First-principles data

- La3Ag3Bi4 (space group I-43d): DFT-r2SCAN orientationally averaged effective hole mass (harmonic average) 0.457 mₑ
- Ag2FeCuP2O8 (space group P-4): PET-OMat-S (machine-learned potential) (remark: doubtful: it relaxed to a cell whose proportions differ from the given one's by over 8%; without LO-TO splitting) maximum zone-center phonon frequency (no LO-TO splitting) 965 cm-1
- Mg4GaSn5 (space group P4/mmm): DFT (LDA) near-Fermi-level density of states (DOS, window half-width ≈ 0.2 eV) 0.421 states/eV per atom
- Ca2PtAu (space group Amm2), uniaxial strain ε = +1.2% along [100]: DFT-r2SCAN cell length a 4.531 Å, lattice constant b 3.935 Å, unit-cell parameter c 10.74 Å, calculated density 8.191 g/cm^3, avg. NN distance rNN 2.922 Å, distance from calcium to the closest atom in its first coordination shell 3.013 Å
- Ca2ReO4 (space group I4/mmm), keeping the Ca2MnO4 lattice: DFT (LDA) near-Fermi-level density of states (DOS, window half-width ≈ 0.2 eV) 0.226 states/eV per atom
- BaAl4O7 (space group C2/c), uniaxial strain ε = +3.6% along [001]: rigid-ion Morse (force field) mean atomic volume 13.4 Å^3/atom
- Sn2GeSi5 (space group Imm2): DFT-r2SCAN theoretical energy gap 0.15 eV
- MnAlGe (space group Pmmn), spins 90° spiral: DFT-HSE06 (remark: doubtful: it includes the strain energy of another functional's geometry) energy relative to the solution from a ferromagnetic initial guess 145.2 meV per Mn atom
- ScPt6Ag (space group P4/mmm): DFT-HSE06 (remark: without LO-TO splitting) maximum zone-center phonon frequency (no LO-TO splitting) 248 cm-1
- H2V2O5 (space group C2/m), +2.4% biaxial strain in the (001) plane: DFT-r2SCAN magnetic moment per atom 0.22 Bohr magnetons per atom
- Pu3Si2 (space group P4/mbm): DFT-PBEsol mean atomic volume 21.6 Å^3/atom
- Ti4CoAg (space group P4/mmm): DFT-PBEsol mean atomic volume 15.2 Å^3/atom